DFT results

crystal, symmetry, case, theory, result
HfTi2N, Cmmm, -, PBEsol, frequency of the lowest Γ-point optical mode (negative values denote imaginary frequencies) 151.4 cm⁻¹; total EPC strength λ 0.202; average distance an electron travels between collisions at room temperature 10.50 nm
Ta2WTi, F-43m, -, EAM (force field), frequency of the lowest Γ-point optical mode (negative values denote imaginary frequencies) 139.4 cm⁻¹
BeZn3S2Se2, Amm2, -, PET-OMat-S (machine-learned potential), frequency of the lowest Γ-point optical mode (negative values denote imaginary frequencies) 60.97 cm⁻¹
TiTaGaC, P-3m1, on the lattice of HfTaGaC, HSE06, frequency of the lowest Γ-point optical mode (negative values denote imaginary frequencies) 67.30 cm⁻¹
KAgMgS2, P2/c, -, r²SCAN, frequency of the lowest Γ-point optical mode (negative values denote imaginary frequencies) 40.99 cm⁻¹; mean electronic dielectric constant ε∞ 4.011; zero-frequency electronic refractive index (directional average) 2.003
ScZrTi2As2, I4mm, on the lattice of ScZrTi2Sb2, PBEsol, frequency of the lowest Γ-point optical mode (negative values denote imaginary frequencies) 110.1 cm⁻¹
hafnium monosulfide, I41md, -3% biaxial strain in the (001) plane, BEEF-vdW, frequency of the lowest Γ-point optical mode (negative values denote imaginary frequencies) 125.3 cm⁻¹
HfZrZnIn, I4/mmm, at 5 GPa, PET-MAD-S 1.6 (machine-learned potential), frequency of the lowest Γ-point optical mode (negative values denote imaginary frequencies) 94.77 cm⁻¹
ScNbP2, R-3m, -, PBEsol, frequency of the lowest Γ-point optical mode (negative values denote imaginary frequencies) 161.9 cm⁻¹
CdZn4Se4Te, Cm, -, HSE06, frequency of the lowest Γ-point optical mode (negative values denote imaginary frequencies) 48.53 cm⁻¹
K2FeGeTe4, I-42m, -, PBEsol, frequency of the lowest Γ-point optical mode (negative values denote imaginary frequencies) 42.95 cm⁻¹
Cd4Se3Te, R-3m, -, PET-MAD-S 1.6 (machine-learned potential), frequency of the lowest Γ-point optical mode (negative values denote imaginary frequencies) 39.36 cm⁻¹